1. brucite Mg(OH)2 in P-3m1: r2SCAN+rVV10 mean Bader basin volume (Mg) 4.6 Å³, mean Bader basin volume (O) 15.3 Å³, mean Bader basin volume (H) 2.0 Å³
2. Zn22Mn3 in C2/m, No. 12: DFT (r2SCAN) plasma frequency 3.66 eV, rms Fermi velocity 5.43 ×10⁵ m/s, resistivity times mean free path 21.7 ×10⁻¹⁶ Ω m², lowest plasma frequency 2.86 eV, highest plasma frequency 4.02 eV, resistivity times mean free path along best axis 18.4 ×10⁻¹⁶ Ω m²